{"compound": "titanium nitride (TiN)", "space_group": "#225", "system": "ordered Si-for-Ti substitution (1 per 8 Ti sites), neutral Ti7SiN8 cell of symmetry Fm-3m, in tension along [100], other stresses relaxed", "method": "DFT (r2SCAN)", "Ti-N bond length (most elongated bond of this type) under a tensile strain of 12.5% [Å]": 2.529, "Ti-N bond length (most elongated bond of this type) under a tensile strain of 13.8% [Å]": 2.608}